DFT results

r²SCAN+rVV10 gives orthorhombic CsRbMgCd2Te4 [Pbam, orthorhombic] a V/N of 36.7 Å^3/atom.

HSE gives rhombohedral ZnAlPSe [R3m, rhombohedral] a calculated direct band gap of 3.16 eV and a calculated energy gap including spin-orbit interaction of 2.81 eV.

r²SCAN predicts that half-Heusler TiPdSb has an E_f of -0.56 eV per atom.

HSE gives MgH2 [P-31m] an E_f of -0.19 eV per atom. When MgH2 (P42/mnm) is measured, the formation enthalpy is -75.3 kJ/mol (298.15 K).

r²SCAN gives the (010) facet of orthorhombic PtSbAs [Pca21, orthorhombic] a specific surface energy of 0.94 J m⁻².

r²SCAN+U gives rhombohedral Rh3VO6 [R3, rhombohedral] a K_0 of 244 GPa.

r²SCAN+U predicts that MgVO2 [P4mm] has a crystal density of 4.57 g/cm^3 and a formation energy ΔE_cp relative to the most competing phases of 15 meV/atom.

r²SCAN gives cubic Ti3Pt2CuO [Fd-3m, cubic] a V/N of 13.4 Å^3/atom.